DFT results

## bare W(110) versus amorphous Si3N4 with 4.3 NH2 and 4.3 NH per nm², initial uptake of tris(dimethylamino)silane after the inhibitor (dimethylamino)trimethylsilane (100 Pa; a full layer wherever it stays), precursor at 10 Pa
transition-state theory on rev-vdW-DF2//r2SCAN+rVV10 (no better than guessing on published processes) results
remark: this method missed its lab check on sticking probabilities; first steps on ideal surfaces, not a film's selectivity; one patch of a glass that a learned potential made; the limits are for a further step that takes 1 s or no time; the reference surface relaxed to a lower form; the slab has a lower form; this approach missed its lab check on selectivity; uptake on W(110) may be too high
lower limit of log10 of the uptake-rate ratio W(110)/Si₃N₄ at 150 °C: -18.8
lower limit of log10 of the uptake-rate ratio W(110)/Si₃N₄ at 250 °C: -17.9
lower limit of log10 of the uptake-rate ratio W(110)/Si₃N₄ at 350 °C: -17.4
upper bound of log_10(r_W(110)/r_Si₃N₄), r = uptake rate, at 150 °C: -7.9
upper bound of log_10(r_W(110)/r_Si₃N₄), r = uptake rate, at 250 °C: -6.7
upper bound of log_10(r_W(110)/r_Si₃N₄), r = uptake rate, at 350 °C: -5.8